Calculated properties

Formula, Space group, System, Functional, Remark, Result
an extra S atom in amorphous Ta4N5, -, "in one cell, at the highest saddle of the easiest endless path, with nearby atoms N 1.60, Ta 2.45, Ta 2.47, Ta 2.66, Ta 2.92, Ta 3.12 Å away, without zero-point energy", PBEsol on rescaled r2SCAN geometries, "not checked against measurements; a site's energy may be too low, if the glass itself settled; a most stable site has a host atom moved to another place, and a lower one may have been missed; for H in metallic glasses such barriers are mostly above the measured ones; a learned potential made the glass", activation energy of diffusion 4.74 eV
one O2 molecule on free-standing graphene with a six-atom hole (one ring) whose 6 rim atoms each carry one H, -, -, transition-state theory on r2SCAN+rVV10, "not checked against measurements; the gas may also react with the sheet; rough, by a factor of ten or more; no tunnelling", "log10 of the rate of crossing the barrier through the sheet in s⁻¹ (per opening, from the gas at 1 bar, 25 °C) -13.1; log10 of the prefactor for crossing the barrier through the sheet in s⁻¹ (per opening, from the gas at 1 bar, 25 °C) 4.2; log10 of the rate of crossing the barrier through the sheet in s⁻¹ (per opening, from the gas at 1 bar, 400 °C) -3.1; log10 of the prefactor for crossing the barrier through the sheet in s⁻¹ (per opening, from the gas at 1 bar, 400 °C) 4.6"
amorphous In-Ga oxide (In:Ga = 2:1), -, "O atom (bonded to 2 In and 2 Ga; 3.94 Å from the defect) at interstitial H (charge -1; as H on metal; nearest metals In at 1.7 Å, Ga at 2.6 Å, In at 2.8 Å, In at 3.0 Å and In at 3.4 Å)", DFT-r2SCAN, "such values missed their lab check; a learned potential made the glass; usually not the lowest form at this charge; includes a lasting rearrangement of the glass; the sign means little, as η is near 1", quadrupole coupling C_Q of ¹⁷O -1.73 MHz; field-gradient asymmetry η 0.97
cassiterite (stannic oxide), -, "N-on-O substitution paired with a N-on-O substitution, charge 0, spin 1, about C2h symmetry, nucleus: Sn with 6 O at 2.06 to 2.07 Å, 3.79 Å from the atom with the most spin, mean of 4 alike", PBEsol on HSE06 geometries, the isotropic part lacks core polarization, isotropic ¹¹⁹Sn hyperfine coupling a 9.04 MHz; axial ¹¹⁹Sn hyperfine coupling b (A∥ = a + 2b) -0.58 MHz
non-crystalline Al₂O₃ layer over a non-crystalline InGaZn₄O₇ underlayer, -, Zn atom (bonded to 4 O at 1.98 to 2.22 Å; 2.5 Å from the defect's centre; 1.2 Å into the amorphous Al2O3 from the interface) at N on O's site with added H (charge +5; spin moment 1 μB; 1.1 Å into the amorphous InGaZn4O7 from the interface) in a stack, PBEsol ΔSCF on HSE06 geometries, atoms' shifts narrowly missed their lab check; one small model of the interface; the mean of any spin-split line; includes a wider rearrangement of the stack; atoms move off their sites; includes this model's interface dipole, core-level Zn 2p binding-energy shift (relative to the mean line inside the amorphous InGaZn4O7 without the defect) 1.94 eV
wurtzite AlN, P63mc, "Y on Al's site next to interstitial N, charge +2, spin 1/2, about C1 symmetry, nucleus: N with 1 N at 1.19 Å, 1 Al at 1.88 Å and 1 Y at 2.35 Å, part of the defect and with the most spin", DFT-HSE06, -, principal ¹⁴N hyperfine value (smallest in size) -12.4 MHz; principal ¹⁴N hyperfine value (middle in size) -15.3 MHz; principal ¹⁴N hyperfine value (largest in size) 76.8 MHz; core-polarization part of the isotropic ¹⁴N hyperfine coupling -30.7 MHz
polar o-ZrO₂ co-doped on the cation sublattice with La (12.5%) and W (6.25%), -, "stress-free, one quasi-random Zr26La4W2O64 cell, single domain, axis 1 the long one and 3 along the polarization as counted from fluorite", DFT-PBEsol, not checked against measurements, piezoelectric constant e33 -1.83 C/m²; piezoelectric constant e31 -1.86 C/m²; piezoelectric constant e32 -1.35 C/m²; piezoelectric constant e15 -0.20 C/m²; piezoelectric constant e24 0.69 C/m²
amorphous SiO₂ slab bearing 4.1 OH per square nanometer of surface, -, "band of the rock of CH3 bonded to Si (the 2nd highest in wavenumber of 3 such; one mode per cell) at the reacting site after the step O-H* + O-SiMe2(NMe2)* → (O)2SiMe2* + HNMe2 (earlier: SiMe2(NMe2)2 binds at O-H and loses NMe2 as HNMe2), 1.5 nm² cell", DFT-PBEsol, "not checked against measurements; one small patch, and a learned potential made the glass; the product may have lower forms", "infrared intensity (per cell, field normal to the surface) 0.0 km/mol"
non-crystalline In–Ga–Zn oxide with [In]:[Ga]:[Zn] = 1:4:1, -, "Ga atom (bonded to 4 O at 1.82 to 1.89 Å) (the lower in coupling of 2 such), defect-free, quenched sample 6", r2SCAN with semicore states, such values missed their lab check; a learned potential made the glass, quadrupole coupling C_Q of ⁷¹Ga -23.4 MHz
wurtzite GaN, P63mc, "Li on Ga's site next to interstitial H, charge +1, spin 1, about Cs symmetry, nucleus: H with 1 N at 1.02 Å, part of the defect, 2.79 Å from the atom with the most spin", r2SCAN on HSE06 geometries, -, isotropic ¹H hyperfine coupling a 0.32 MHz; axial ¹H hyperfine coupling b (A∥ = a + 2b) 1.15 MHz; net spin on the atom (in its Voronoi cell) 0.002 electrons
amorphous oxide of In and Ga in the atomic ratio 1:2, -, "O atom (bonded to 1 In and 2 Ga; 3.99 Å from the defect) at an O vacancy holding one H (charge +1; as H on metal; the missing O was bonded to 2 In and 2 Ga; nearest metals Ga at 1.9 Å, In at 2.1 Å, In at 2.3 Å, Ga at 2.5 Å and Ga at 3.7 Å)", DFT-r2SCAN, such values missed their lab check; a learned potential made the glass; the structure isn't a minimum in HSE06, quadrupole coupling C_Q of ¹⁷O 6.11 MHz; field-gradient asymmetry η 0.23
gas-phase dissociative electron attachment e⁻ + ZrF4(NCMe) → ZrF3(NCMe)⁻ + F, -, NCMe: acetonitrile, ωB97M-V//ωB97X-D3(BJ), not checked against measurements, thermochemical threshold energy at 0 K 4.22 eV
(1̄11)-oriented monoclinic ZrO₂ after surface hydroxylation (4.5 × 10¹⁴ OH/cm² in bridging sites), -, "C atom (bonded to 3 H and C; one of 3 alike) of intact adsorbed (3-aminopropyl)triethoxysilane, coverage 0.75 per nm²", r2SCAN+rVV10, a bond of the surface opens, shortest bond length C-H 1.09 Å; longest bond length C-H 1.10 Å; bond length C-C 1.51 Å; height above the adsorbate-free surface's top heavy atom 1.5 Å
amorphous oxide of Ga and Zn in the atomic ratio 1:1, -, "Zn atom (bonded to 4 O at 1.88 to 2.07 Å), defect-free, quenched sample 3", r2SCAN with semicore states, such values missed their lab check; a learned potential made the glass, quadrupole coupling C_Q of ⁶⁷Zn 24.4 MHz
CdTe (F-43m) with Sb on 6.25% of the Te sites (9.0×10²⁰ cm⁻³), -, "periodic array of neutral dopants, at the undoped r2SCAN+rVV10 lattice, no spin-orbit coupling", LAK on r2SCAN geometries, "not checked against measurements; the mass is rough, as the band is strongly mixed", "band velocity relative to the undoped band's (corrected for the array's band folding, at the Fermi surface) 1.03"
gaseous As2, -, name: diarsenic, binary-encounter-Bethe (BEB) theory on G0W0 levels//ωB97X-D3(BJ), not checked against measurements, total electron-impact ionization cross section at 10 eV 0.167 Å²; total electron-impact ionization cross section at 12 eV 1.50 Å²; total electron-impact ionization cross section at 15 eV 3.24 Å²; total electron-impact ionization cross section at 20 eV 5.46 Å²; total electron-impact ionization cross section at 30 eV 7.86 Å²; total electron-impact ionization cross section at 50 eV 8.86 Å²
"CsCl-type RhAl, Σ3 (111)[11̄0] symmetric tilt GB", -, "pulled along its normal at 0 K with the lateral lattice held, 28-site bicrystal 4.2 Å across at its narrowest with boundaries 12 Å apart, 450 eV cutoff, strain counted from the clean bicrystal's length, tension positive", DFT-PBEsol, -, normal stress (at 0% strain) 0.2 GPa; normal stress (at 3% strain) 8.3 GPa; normal stress (at 6% strain) 14.4 GPa; normal stress (at 9% strain) 18.8 GPa; normal stress (at 10.5% strain) 20.5 GPa; normal stress (at 11.25% strain) 21.2 GPa
bare W(110) surface, -, "surface W atom (bonded to 10 W, and to 2 C and Ru of the adsorbate; 0.1 Å above the adsorbate-free surface's top heavy atom) beside intact adsorbed Ru(EtCp)2, coverage 0.88 per nm²", r2SCAN+rVV10, "partly dissociated, with a bond stretched by over 18%", bond length W-Ru (to the adsorbate) 2.52 Å
bare Ti(0001), -, "ordered monolayer of the thiol C12H26S (R-SH → RS* + ½ H2, R = dodecyl), 5.39 molecules per nm², 2 per cell", rev-vdW-DF2, "this kind of calculation missed its lab check; r2SCAN+rVV10's magnetism here may be an artefact; such changes were mostly too negative; without spin, though the layer may be magnetic", change in work function on coating -2.13 eV
SiO2 on 4H-SiC(11-20), -, "Si atom (bonded to 2 O at 1.76 to 1.79 Å, 1 C at 1.81 Å and 1 Si at 2.31 Å; 2.6 Å from the defect's centre; 0.8 Å into the amorphous SiO2 from the interface) at Si on C's site (charge +2; 0.3 Å into the 4H-SiC from the interface) in a stack", HSE06 ΔSCF, atoms' shifts narrowly missed their lab check; one small model of the interface; includes a wider rearrangement of the stack; atoms move off their sites; the frozen core made Si's shifts 12% too large in test molecules; not converged with the cell's size, core-level Si 2p binding-energy shift (relative to the same atom without the defect) 1.68 eV
HI* → H* + I* on Cl-precovered Rh(111) (7.0 Cl/nm²), -, 1.01 nm² cell, rev-vdW-DF2, this method missed its lab check on clean surfaces' barriers, reverse activation barrier from the separately adsorbed products 1.11 eV
"FE PbZr₀.₅Ti₀.₅O₃ (tetragonal, P4mm, (001) orientation) contacted on both sides by TiC(001) electrodes shorted together", -, "16 cation planes thick, ending in (Zr,Ti)O2 below and PbO above, ordered alloy, rock-salt TiC strained to fit the film, abrupt single-domain model, polarized away from the top interface", r2SCAN+rVV10, "not checked against measurements; the electrode is strained by up to 7.7%; carriers spilled into the film in r2SCAN+rVV10, so barriers and fields reflect a pinned band edge, not the interface", out-of-plane zero-field polarization of the structure in the film's middle 71.9 μC/cm²; electric displacement field in the film's middle 69.1 μC/cm²
bare hexagonal La₂O₃(0001) surface, -, "surface O atom (bonded to 3 La, and to Si of the adsorbate; 0.6 Å above the adsorbate-free surface's top heavy atom) beside reacted SiHCl3 (split into Cl2HSi (on La and O) and Cl (on La)), coverage 0.83 per nm²", HSE06 ΔSCF on r2SCAN+rVV10 geometries, "its lab check passed, but had no case like this; the substrate's O line converged slowly; other products may be lower; a little less sure, as it converged slowly", core-level O 1s binding-energy shift (relative to the substrate's own line) 2.69 eV
Cu, Fm-3m, "solute Pt on the (111) surface, unreconstructed, with the B step (close-packed, with a triangular microfacet), on the vicinal (332) surface with terraces 11.7 Å wide, one Pt per 7.6 Å of step, with Pt as an adatom on the terrace, in an fcc hollow", DFT-PBEsol, -, height above the unrelaxed terrace 1.80 Å; shortest Pt-Cu distance 2.40 Å
clean (111) facet of bixbyite-structured In₂O₃, -, "surface O atom (bonded to In, and to W of the adsorbate; 1.0 Å above the adsorbate-free surface's top heavy atom) beside reacted WF6 (split into F5W (on In and O) and F (on In)), coverage 0.56 per nm²", PBEsol ΔSCF on r2SCAN+rVV10 geometries, "its lab check passed, but had no case like this; other products may be lower; less sure, as electrons probably drifted into a level that the hole pulls down", "core-level O 1s binding energy (from the vacuum level of the adsorbate-free surface, calibrated to one measured line) 537.02 eV; core-level O 1s binding-energy shift (relative to the substrate's own line) 1.92 eV"
a shorted capacitor of wurtzite AlN (0001) between Pt(111) electrodes, -, "8 cation planes thick, fcc Pt strained to fit the film, abrupt single-domain model, with 1 N added for each outermost cation at its top interface", PBEsol with a finer k-mesh on r2SCAN+rVV10 geometries, not checked against measurements; an electrode reconstructed, energy difference between the polarities (polarized up minus down) -0.60 J/m²
pristine Mo(110), -, "band of the N-H stretch of NH bonded to C and two Mo (one mode per cell) at the reacting site after the step aniline → NHPh* + H* (aniline dissociates at a bond to H), 1.1 nm² cell", r2SCAN+rVV10, not checked against measurements; the product may have lower forms, "infrared intensity (per cell, field normal to the surface) 0.7 km/mol"
AlAs (F-43m) with S on 1.56% of the As sites (3.4×10²⁰ cm⁻³), -, "periodic array of neutral dopants, at the undoped r2SCAN lattice, no spin-orbit coupling", LAK on r2SCAN geometries, not checked against measurements, number of free electrons per dopant 1
V_O near the interfaces of a ZrO₂/SiO₂ bilayer on Si(001), -, "0.8 Å into the amorphous SiO2 from interface 3, the second interface of SiO2 with ZrO2, at a site bonded to 1 Si + 2 Zr", DFT-HSE06, one site in one model, "net spin moment (charge state 0) 0.00 μB; shortest distance across the vacancy, Si-Zr (charge state 0) 2.93 Å"
inward hopping of H at the Si termination of TaSi₂(101̄2), -, "the most weakly bound atom of an adsorbed layer of 9.8 H atoms/nm² (10 per cell), with the others left on the surface, from its most stable site on the surface to that up to 2.15 Å deep, no tunneling", BEEF-vdW + harmonic transition-state theory on rescaled rev-vdW-DF2 geometries and vibrations, "not checked against measurements; metastable, as a structure with another adatom moved lies lower", log10 of the rate constant in s⁻¹ (200 °C) 0.2; log10 of the rate constant in s⁻¹ (300 °C) 2.5; log10 of the rate constant in s⁻¹ (400 °C) 4.1
HZO, Pc, "Au-on-Hf substitution, net spin 0 μB at charge -1 and 1 μB at charge -2", DFT-r2SCAN, -, mass-weighted displacement ΔQ between the charge states (-1/-2) 1.87 amu^½ Å; largest displacement of an atom between the charge states (-1/-2) 0.17 Å
outward diffusion of H at the Mo/Si-terminated tetragonal MoSi2(110) surface, -, "1.9 H atoms/nm², from its most stable site 2.15 to 4.3 Å deep to that up to 2.15 Å deep, no tunneling", rev-vdW-DF2 + harmonic transition-state theory, not checked against measurements, log10 of the rate constant in s⁻¹ (200 °C) 8.2; log10 of the rate constant in s⁻¹ (300 °C) 9.1; log10 of the rate constant in s⁻¹ (400 °C) 9.7